DFT results

| Formula | System | Method | Remark | Transition-state energy, E$_{TS}$, with the bare neutral dangling bond and HCl in the gas phase as the energy zero [eV] |
|---|---|---|---|---|
| Si$_{0.5}$Ge$_{0.5}$(001)/SiO$_{2}$ interface with Si$_{0.5}$Ge$_{0.5}$ pseudomorphically strained to Si | Si dangling bond (backed by two Si and one Ge, a model of the Pb1 centre) near the interface, 1.0 Å into the Si0.5Ge0.5 from interface 1, total charge 0, reaction: Si• + HCl → Si-Cl + H | HISS | one path at one site in one model; a route with other bond changes is lower; not checked against measurements | 1.91 |